formula  symmetry  method  remark  E<sub>mix</sub> (ref. Ta<sub>2</sub>Au and Ta<sub>2</sub>Ag, both C2/m) [meV per atom]
Ta-Ag-Au compound Ta<sub>4</sub>AgAu  P1  r²SCAN+SOC  doubtful: it includes the strain energy of another functional's geometry  -2.001